{"compound": "Ta6WBi", "space_group": "Pm-3", "method": "DFT-r2SCAN", "average volume per atom [A^3/atom]": 18.5}
{"compound": "NiMo₂O₇", "space_group": "I4₁/amd", "method": "r2SCAN+U+rVV10", "average volume per atom [A^3/atom]": 14.9}
{"compound": "rock-salt ThC", "space_group": "Fm-3m", "method": "DFT-r2SCAN", "average volume per atom [A^3/atom]": 19.3}
{"compound": "GeN", "space_group": "P1̄", "method": "DFT-r2SCAN", "average volume per atom [A^3/atom]": 13.8}
{"compound": "LaGaMoO6", "space_group": "P21/m", "method": "DFT-r2SCAN", "average volume per atom [A^3/atom]": 12.7}
{"compound": "Li₂Cr₂B₄O₉(OH)₃", "space_group": "P1", "method": "r2SCANh", "average volume per atom [A^3/atom]": 7.2}
{"compound": "Cs2Au2HgBi2", "space_group": "C2/m", "method": "DFT-r2SCAN", "average volume per atom [A^3/atom]": 46.4}
{"compound": "Y₃AlN₄", "space_group": "I4/mmm", "method": "DFT-r2SCAN", "average volume per atom [A^3/atom]": 13.3}
{"compound": "MnScTiO₅", "space_group": "P2₁/m", "method": "r2SCAN+U", "average volume per atom [A^3/atom]": 12.1}
{"compound": "Cr₂Mn₄GeSiC₂", "space_group": "I4̄2m", "method": "DFT-r2SCAN", "average volume per atom [A^3/atom]": 11.5}
{"compound": "HfMoO₅", "space_group": "Pnma", "method": "HSE06+D3", "average volume per atom [A^3/atom]": 18.7}
{"compound": "BeWO₄", "space_group": "F4̄3m", "method": "DFT-r2SCAN", "average volume per atom [A^3/atom]": 19.9}